Calculated properties

Task: estimate the rVV10 result for In6S2Se2Te5 [No. 12] (on the lattice of Sb6S2Se2Te5).
Answer: lowest optical phonon at the zone centre (negative if imaginary) -63.30 cm⁻¹

Task: estimate the HSE result for RbAg3Te2 [P-3m1].
Answer: lowest optical phonon at the zone centre (negative if imaginary) 36.12 cm⁻¹

Task: estimate the r²SCAN result for In4GeS3 [I4/mmm] (+2% uniaxial strain along [100], other dimensions held).
Answer: lowest optical phonon at the zone centre (negative if imaginary) 36.95 cm⁻¹

Q: What does PET-OMat-S+D3(BJ) (machine-learned potential) give for ordered In0.25Ga0.75Te0.75Se0.25 [No. 156] (+1.5% biaxial strain in the (0001) plane, other dimensions held)?
A: The lowest optical phonon at the zone centre (negative if imaginary) is 18.04 cm⁻¹.

Task: estimate the HSE result for wurtzite ZnS [No. 186] (+2.25% shear strain between [1-100] and [0001]).
Answer: lowest optical phonon at the zone centre (negative if imaginary) 72.58 cm⁻¹

Q: What does optB86b-vdW give for TiNi2 [No. 227] (+1.6% uniaxial strain along [001])?
A: The lowest optical phonon at the zone centre (negative if imaginary) is -44.32 cm⁻¹.

Q: What does rVV10 give for HfZrTiTeSe5 [No. 1]?
A: The lowest optical phonon at the zone centre (negative if imaginary) is 56.47 cm⁻¹.

Task: estimate the HSE result for InAl3BiAs3 [No. 6].
Answer: lowest optical phonon at the zone centre (negative if imaginary) 42.30 cm⁻¹

Task: estimate the PET-MAD-S 1.6 (machine-learned potential) result for TiTaMnNi [No. 216] (-1% biaxial strain in the (001) plane).
Answer: lowest optical phonon at the zone centre (negative if imaginary) 35.64 cm⁻¹

Task: estimate the r²SCAN result for Sr4PBiO [No. 107].
Answer: lowest optical phonon at the zone centre (negative if imaginary) 57.67 cm⁻¹, mean electronic relative permittivity 7.166, mean lattice thermal conductivity at 300 K 1.389 W/(m K), lattice thermal conductivity across the c axis at 300 K 1.537 W/(m K), lattice thermal conductivity along the c axis at 300 K 1.092 W/(m K) and mean lattice thermal conductivity at 300 K with a single isotope of each element 1.391 W/(m K)

Task: estimate the PET-OMat-S (machine-learned potential) result for Ni7Al [No. 139].
Answer: lowest optical phonon at the zone centre (negative if imaginary) 151.2 cm⁻¹

Q: What does PET-OMat-S (machine-learned potential) give for Zr3P4 [No. 220]?
A: The lowest optical phonon at the zone centre (negative if imaginary) is 87.86 cm⁻¹.

Task: estimate the DFT-LDA result for In3SbSe2 [No. 139].
Answer: lowest optical phonon at the zone centre (negative if imaginary) 32.16 cm⁻¹

Q: What does GGA-PBEsol give for Sc2SbTe [No. 123]?
A: The lowest optical phonon at the zone centre (negative if imaginary) is 48.00 cm⁻¹, the resistivity from phonons at 300 K (in the basal plane) is 26.65 μΩ cm, the resistivity from phonons at 300 K (along c) is 23.16 μΩ cm, the electron-phonon coupling constant λ is 0.310 and the electrons' mean free path at 300 K is 6.863 nm.

Q: What does PET-OMAD-S (machine-learned potential) give for La4Ag3Zn [No. 123] (at 2 GPa) (remark: doubtful: it relaxed to a cell whose proportions differ from the given one's by over 8%)?
A: The lowest optical phonon at the zone centre (negative if imaginary) is 37.61 cm⁻¹.

Q: What does DFT-LDA give for VWCr2 [Fm-3m]?
A: The lowest optical phonon at the zone centre (negative if imaginary) is 239.7 cm⁻¹.

Q: What does HSEsol give for TlLiCu2Br4 [No. 23]?
A: The lowest optical phonon at the zone centre (negative if imaginary) is 20.03 cm⁻¹.

Q: What does HSE give for Hf4CuZn [No. 123]?
A: The lowest optical phonon at the zone centre (negative if imaginary) is 63.63 cm⁻¹.

Q: What does MACE-MPA-0 (machine-learned potential) give for Ru2ZrN [Cmmm]?
A: The lowest optical phonon at the zone centre (negative if imaginary) is 97.98 cm⁻¹.

Task: estimate the PET-OMat-S (machine-learned potential) result for CuGeP2 [No. 122] (-1% biaxial strain in the (001) plane).
Answer: lowest optical phonon at the zone centre (negative if imaginary) 95.37 cm⁻¹

Q: What does PET-OMAD-S (machine-learned potential) give for Cu3Au-type NbIr3 (+1% uniaxial strain along [111])?
A: The lowest optical phonon at the zone centre (negative if imaginary) is 133.9 cm⁻¹.

Q: What does GGA-PBEsol give for Mg2Y3Sc [No. 123] (+3% uniaxial strain along [100])?
A: The lowest optical phonon at the zone centre (negative if imaginary) is 75.15 cm⁻¹.

Q: What does GGA-PBEsol give for PtAl4 [No. 166] (on the lattice of NiAl4)?
A: The lowest optical phonon at the zone centre (negative if imaginary) is 91.75 cm⁻¹.

Task: estimate the GGA-PBEsol result for Mg6PdIn2 [No. 189].
Answer: lowest optical phonon at the zone centre (negative if imaginary) 47.36 cm⁻¹